Calculated properties

harmonic transition-state theory on optB88-vdW//rev-vdW-DF2 run on reaction Si(CH3)2(N(CH3)2)* → Si(CH3)(N(CH3)2)* + CH3* on W(110) (remark: the same calculation in rev-vdW-DF2 missed its lab check on barriers) finished: log10 k_f(200 °C) in s⁻¹ = 6.9, log10 k_f(300 °C) in s⁻¹ = 8.0, log10 k_f(400 °C) in s⁻¹ = 8.8, log10 k_b (s⁻¹ per site, unit coverages) at 300 °C = 3.0
binary-encounter-Bethe (BEB) theory on G0W0 levels//ωB97X-D3(BJ) run on gaseous Ag(PH3), name: (phosphine)silver (remark: not checked against measurements) finished: ⟨σ_ion v⟩ for Maxwellian electrons at kT_e = 2 eV = 2.2e-15 m³/s, ⟨σ_ion v⟩ for Maxwellian electrons at kT_e = 3 eV = 8.4e-15 m³/s, ⟨σ_ion v⟩ for Maxwellian electrons at kT_e = 5 eV = 3.1e-14 m³/s, ⟨σ_ion v⟩ for Maxwellian electrons at kT_e = 10 eV = 1.1e-13 m³/s
harmonic transition-state theory on RPBE//rev-vdW-DF2 run on the reaction cyclo[CH(SiI)CHCHCHCH]* → cyclo[CH(Si)CHCHCHCH]* + I* on Si-terminated Mo5Si3(110) (remark: the barrier may be far too high, as the path may not begin at the reactant's lowest pose) finished: log10 k_b (s⁻¹ per site, unit coverages) at 300 °C = 3.0
DD-PBE0 on HSE06 geometries run on monoclinic HfO2 (space group P21/c), Sc on Hf's site next to Ta on Hf's site, charge -1, spin 1/2, about C1 symmetry, nucleus: O with 3 Hf at 2.13 to 2.25 Å and 1 Ta at 2.18 Å, 2.18 Å from the atom with the most spin (remark: the sign means little, as η is near 1) finished: ¹⁷O quadrupolar coupling constant C_Q = 1.07 MHz